First-principles data

- gaseous TiCl(NH3)⁻, triplet, anion of: amminechlorotitanium: ωB97M-V//ωB97X-D3(BJ) (remark: the singlet is spin-contaminated, so the true gap is probably about twice this; spin-contaminated) electronic energy of the singlet relative to the triplet 0.46 eV
- antipolar orthorhombic (Pbca) ZrO2 with Ca on 3.12% of the cation sites and compensating vacancies on 1.56% of the O sites, clamped to the polar phase's (111) plane at -1% biaxial strain, in its own lowest orientation, one quasi-random Zr31CaO63 cell: r2SCAN+rVV10 (remark: not checked against measurements) shortest edge of the pseudocubic cell 5.029 Å, middle edge of the pseudocubic cell 5.088 Å, longest edge of the pseudocubic cell 5.250 Å
- TiO2(101) (anatase, clean surface), ordered monolayer of the sulfonic acid C6H6O3S (R-SO3H → RSO3* + H*, R = phenyl, H* on a surface anion), 3.45 molecules per square nanometre, with 2 in the computational cell: rev-vdW-DF2 (remark: not checked against measurements) reaction energy per molecule (from the uncoated surface and the gas, negative if favourable) -1.92 eV, reaction energy per area (from the uncoated surface and the gas, negative if favourable) -6.6 eV/nm²
- lone Co atom on a free-standing graphene membrane with a 21.8° tilt grain boundary consisting of pentagons and heptagons: RPBE on r2SCAN+rVV10 geometries (remark: the same calculation in r2SCAN+rVV10 missed its lab check) binding energy (at its deepest site, against the free atom, positive if bound) 0.58 eV, energy relative to the free atom (at the transition state for passing through) 2.90 eV, energy relative to an adatom on the pristine sheet (at its deepest site) -0.44 eV, energy relative to an adatom on the pristine sheet (at the transition state for passing through) 3.04 eV
- SiI3OCH3(ads) → CH3O(ads) + SiI3(ads) on TaSi2(10-12) with Si termination: rev-vdW-DF2 (remark: this method missed its lab check; the path may rise further; only an estimate, as no saddle converged; further bonds break past the saddle) activation barrier from the adsorbed reactant 0.36 eV, energy of the transition state relative to the gas-phase reactant -0.35 eV
- hydroxylated hexagonal La2O3(0001), with 10.0 OH per nm², reaction O-H* + ZrCp(NMe2)3 → O-Zr(C5H5)(NMe2)2* + HNMe2 (first ligand exchange), 1.20 nm² cell: rev-vdW-DF2//r2SCAN+rVV10 (remark: not checked against measurements) adsorption energy before reaction (negative if bound) -1.12 eV, reaction energy (from the separated reactants to the separated products) -1.13 eV, reaction energy (from the separated reactants to the separated products, at the best site found) -1.63 eV, reaction energy (from the separated reactants to the adsorbed products, before desorption) -1.57 eV, desorption energy of the gaseous product 0.44 eV
- α-cristobalite SiO2(101) slab with single (Q3) silanols at a coverage of 4.9 nm⁻², surface O atom (bonded to Si, and to Si of the adsorbate; 0.3 Å below the adsorbate-free surface's top heavy atom) beside the adsorbed product of the step O-H* + SiH2(NHtBu)2 → O-SiH2(NHtBu)* + tBuNH2, θ = 0.61 nm⁻²: r2SCAN on r2SCAN+rVV10 geometries (remark: the product may have lower forms) Bader charge of O (ground state) -1.64 e, Bader charge of O (with the core hole, counting its charge) -0.91 e
- Si(100)-(2×1), with one OH and one H on each dimer, and every OH on the same side of the row, band of the wag of CH2 bonded to C and N (mixed with the umbrella of CH3 bonded to C; 3 modes per cell) at the reacting site after the step O-H* + Hf(NEtMe)4 → O-Hf(NEtMe)3* + HNEtMe, 1.2 nm² cell: DFT-PBEsol (remark: not checked against measurements; the product may have lower forms; rough, from few k-points) infrared intensity (per cell, summed over both in-plane directions) 5.6 km/mol
- B4 zinc monoxide, Mg incorporated on the Zn sublattice (Mg_Zn), uncharged defects at 1E20/cm3, 300 K, relaxation-time approx.: PBEsol (partly with r2SCAN force constants) + T-matrix and Boltzmann transport (remark: the same calculation in r2SCAN missed its lab check) phonon frequency (below which 50% of the heat is carried) 2.0 THz, phonon mean free path (below which 50% of the heat is carried) 150 nm
- free-standing 2H-MoS2 ML with Ta at one Mo site and an H atom adsorbed beside it: DFT-HSE06 (remark: the same atoms are lower as another defect; a lower bound, as the guest's own compounds aren't counted; not checked against measurements) formation energy when neutral (Mo-rich, with Ta from bcc Ta and H from H2 gas) -0.32 eV, formation energy when neutral (S-rich, with Ta from bcc Ta and H from H2 gas) -3.24 eV
- thermal ALD of IrAl on Al/Ir-terminated IrAl(110) from Ir(C2H4)2Cp, then Al(CH3)3, then H2, doses: 10 Pa for 2 s then 100 Pa for 10 s then 100 Pa for 10 s, with 5 s purges: a mean-field microkinetic model on optB88-vdW//rev-vdW-DF2 (worse than guessing on published processes) (remark: this model missed its lab check; the model has no sink for the precursor's carbon, so any that stays limits growth; self-limited growth, off the film's composition, with solid C favoured) net Al growth per cycle (200 °C) 0.031 atoms/nm², net Ir growth per cycle (200 °C) 2.1 atoms/nm², net Al growth per cycle (400 °C) 5.7 atoms/nm², net Ir growth per cycle (400 °C) 3.4 atoms/nm²
- fluorite calcium difluoride, vacancy–H complex (V_F–H_i), charge 0, atom: F with 4 Ca at 2.35 to 2.36 Å, 2.7 Å from the defect: r2SCAN ΔSCF (remark: such values missed their lab check, which had only other elements; the H fills the vacancy) core-level F 1s binding-energy shift (relative to the perfect crystal) -0.04 eV, initial-state part of the F 1s shift (relative to the perfect crystal) 0.04 eV, final-state (screening) part of the F 1s shift (relative to the perfect crystal) -0.08 eV
- HfZrO4 (space group Pc), vacancy of O next to interstitial H, polar orthorhombic phase, Hf and Zr in alternate (001) planes, charge -2, spin 1/2, on the O site with 1 Hf and 2 Zr at a mean 2.11 Å, about C1 symmetry, nucleus: Zr with 1 H at 1.99 Å and 6 O at 2.12 to 2.48 Å, with the most spin: PBEsol on HSE06 geometries (remark: hardly checked against measurements for such a metal; the orbital term is left out, and may be large; the isotropic part lacks core polarization) axial ⁹¹Zr hyperfine coupling b (A∥ = a + 2b) -14.2 MHz
- elementary step CH3CCCCH3* → CH3CC* + CH3C* on NiAl(110) with mixed Al/Ni termination: rev-vdW-DF2 (remark: not checked against measurements) reaction energy (each species adsorbed separately) 0.30 eV
- gaseous SiH3(OAc)⁻, doublet, anion of: (acetato)silane: ωB97X-D3(BJ) (remark: the ion is at best metastable) Hirshfeld spin population on the acetato ligand 0.95
- β-Si3N4(0001) with 6.0 OH and 6.0 NH per nm², reaction O-H* + Hf(NEtMe)4 → O-Hf(NEtMe)3* + HNEtMe (Hf(NEtMe)4 = tetrakis(ethylmethylamido)hafnium), 1.50 nm² cell, gas at 10 Pa: transition-state theory on optB88-vdW//r2SCAN+rVV10 (remark: r2SCAN+rVV10 missed its lab check on sticking probabilities; an upper limit; no saddle was found; the slab has a lower form) log10 of the net rate per site in s⁻¹, ignoring competing reactions (150 °C) 4.1, log10 of the net rate per site in s⁻¹, ignoring competing reactions (250 °C) 4.1, log10 of the net rate per site in s⁻¹, ignoring competing reactions (350 °C) 4.0, log10 of the net rate per site in s⁻¹, ignoring competing reactions (450 °C) 4.0
- solid Hf(C6H6NO)2(NMe2)2 (C6H6NO has SMILES Cc1cccc([O-])n1), hypothetical P-1 molecular crystal with 2 formula units in the primitive cell, packing taken from the Ti analog: rev-vdW-DF2 density 1.801 g/cm³
- single aluminum atom on the clean, distorted (100) face of cubic TaN: transition-state theory on RPBE with rev-vdW-DF2's prefactor (remark: the same calculation in r2SCAN+rVV10 missed its lab check on barriers; a soft, vacancy-free slab, unlike the real crystal) rate per path of hopping in the easiest direction (25 °C) 17 s⁻¹, rate per path of hopping in the easiest direction (100 °C) 3200 s⁻¹, rate per path of hopping in the easiest direction (250 °C) 1.3e+06 s⁻¹, rate per path of hopping in the easiest direction (400 °C) 3.5e+07 s⁻¹
- the reaction CHCHC(O)CHCCHC* → CCHC(O)CHCCHC* + H* on Ru(0001): r2SCAN+rVV10//rev-vdW-DF2 (remark: not checked against measurements) reaction energy (each species adsorbed separately) -0.40 eV
- gas-phase reaction ReCp(CO)2(NCMe) → ReCp(CO)(NCMe) + CO, NCMe: acetonitrile: ωB97M-V//PBE0-D3(BJ) (remark: not checked against measurements; a ground state's spin is unsure) bond dissociation enthalpy at 298 K 268.9 kJ/mol, Gibbs energy of reaction at 298 K and 1 bar 222 kJ/mol, Gibbs energy of reaction at 500 K and 1 bar 189 kJ/mol, Gibbs energy of reaction at 700 K and 1 bar 157 kJ/mol
- cubic diindium trioxide, Ge incorporated on the In sublattice (Ge_In), Wyckoff 8a site with 6 O neighbours, mean distance 2.18 Å, under the most favourable growth conditions, Δμ_Ge = 0 eV and Δμ_In = -0.51 eV relative to the elemental phases: r2SCAN with HSE06 band edges + a hydrogenic model with r2SCAN's band mass (remark: not checked against measurements) formation energy with Fermi level at valence band top (charge 0) 0.06 eV
- bare (100) face of TiN, bis(ethylcyclopentadienyl)ruthenium adsorbed on a full inhibitor layer of butylamine (bound by BuNH2 → C4H10N* + ½ H2; 5.6 per nm²), less one molecule per cell,, in-plane cell area 1.78 nm²: r2SCAN+rVV10 shortest distance from the molecule's H to an inhibitor's H 2.30 Å, height of the precursor's Ru above the undisturbed layer's top heavy atom 2.2 Å, net Bader charge of the adsorbed molecule 0.01 e
- Ag_4 on clean GaN(10-10), lowest-lying isomer found, unreacted with the support: DFT-PBEsol (remark: the same calculation in r2SCAN+rVV10 missed its lab check) binding energy per atom against isolated adatoms (positive if bound) 0.72 eV, energy to detach one atom as an isolated adatom 0.96 eV, energy per atom relative to the bulk metal 0.82 eV, binding energy per atom against free atoms (positive if bound) 2.27 eV, energy to split into adsorbed clusters of 2 and 2 atoms 0.51 eV
- gaseous AlMe(SiMe3), name: methyl(trimethylsilyl)aluminium: ωB97M-V//ωB97X-D3(BJ) Al 3p share of the orbital emptied by vertical ionization 51 %, Al 3s share of the orbital emptied by vertical ionization 17 %, Si 3p share of the orbital emptied by vertical ionization 9 %, C 2p share of the orbital emptied by vertical ionization 8 %, H 1s share of the orbital emptied by vertical ionization 4 %, share of the orbital emptied by vertical ionization that lies outside the free atoms' occupied shells 7 %
- monoclinic hafnium(IV) oxide (space group P21/c, No. 14), Hg incorporated on the Hf sublattice (Hg_Hf), μ_tot(q = -1) = 1 μB, μ_tot(q = -2) = 0 μB: DFT-HSE06 transition level above valence band (-1/-2) 1.43 eV, transition level below conduction band (-1/-2) 4.29 eV
- polar orthorhombic ZrO2 (space group Pca2_1) with 6.25% of the cations replaced by Y and 6.25% by Ta, (001) film, +2% biaxial strain, one Zr28Y2Ta2O64 SQS: r2SCAN+rVV10 (remark: not checked against measurements) lattice constant a 5.379 Å, lattice constant b 5.170 Å, lattice constant c 5.034 Å
- a-In–Ga–Zn–O with cation ratio In:Ga:Zn = 5:1:3, O atom (neighbours Ga at 1.84 Å (which has 4 O), Zn at 1.94 Å (4 O), In at 2.08 Å (5 O); 3.46 Å from the defect) at an O vacancy (charge +2; the missing O was bonded to 3 In and 1 Zn; nearest metals Zn at 2.1 Å, In at 2.5 Å, In at 2.8 Å, In at 2.9 Å and Zn at 3.2 Å), spectrum broadened by 1 eV, photon energies calibrated using the experimental ZnO peak: r2SCAN with half a core hole (remark: such values missed their lab check; a learned potential made the glass; includes a lasting rearrangement of the glass) onset of the O K-edge absorption (where the cross-section reaches 0.25 Mb) 532.20 eV, centroid of the O K-edge absorption (over 528 to 548 eV) 538.69 eV, peak energy of the O K-edge absorption (1st of 2 peaks) 536.6 eV, peak energy of the O K-edge absorption (2nd of 2 peaks) 543.9 eV
- one In interstitial in hydrogenated amorphous silicon carbide, a-SiC:H, at 42% H, charge q = +1, E_F − E_VBM = E_g/2, mean of the per-cell minimum-energy sites: DFT-r2SCAN (remark: not checked against measurements; the glass is a bond-switching model) solution energy (against bulk In) 2.04 eV, solution energy (against a free In atom) -0.36 eV
- ordered InAs0.25P0.75 (space group P-43m, No. 215), interstitial Na atom (Na_i), atomically ordered alloy: DFT-HSE06 (remark: a lower state may be missing; this method missed its lab check) highest stable charge 1 e, lowest stable charge 0.00 e
- a bilayer of α-In2Se3 (fourfold side down) on α-In2Se3 (fourfold side up) midway between AcBbA BcCaB and AcBbA CaAbC stacking, sites lettered from the bottom, anions in capitals, in an applied vertical field D/ε0, positive upward, atoms held fixed: DFT (LDA) (remark: not checked against measurements) energy relative to AcBbA BcCaB stacking at 2 V/nm 21.19 meV per unit cell
- a-In–Ga–Zn–O with cation ratio In:Ga:Zn = 1:3:6, O atom (bonded to 1 Ga and 2 Zn at 1.79 to 1.93 Å), pristine, quenched model 4: r2SCAN with semicore states (remark: such values missed their lab check; a learned potential made the glass; the sign means little, as η is near 1) quadrupole coupling C_Q of ¹⁷O -4.59 MHz
- O vacancy with added NH near the interface of amorphous HfO2 on amorphous InGaZn4O7, 0.2 Å from interface 1 on the amorphous HfO2 side: DFT-r2SCAN (remark: one site in one model; the glass itself may hold the carrier; the passivant doesn't stay bonded at the defect; includes a wider rearrangement of the stack; the same calculation in HSE06 missed its lab check) transition level above valence band of amorphous InGaZn4O7 (+3/0) 1.03 eV